{"compound": "cubic cadmium(II) selenide (CdSe)", "space_group": "F4̄3m", "system": "coherent (111) twin boundary, rotational twin", "method": "DFT (r2SCAN)", "remark": "not checked against measurements", "fault energy per unit area [mJ/m²]": -0.6, "unrelaxed fault energy [mJ/m²]": -0.6}